Computed values

La3Ag2Au (P4/mmm) by r2SCAN → states at the Fermi level 0.76 per eV per atom
C5H4CuNS (C2/c) by HSE06 → computed least direct gap 2.82 eV, computed band gap with spin-orbit coupling 2.78 eV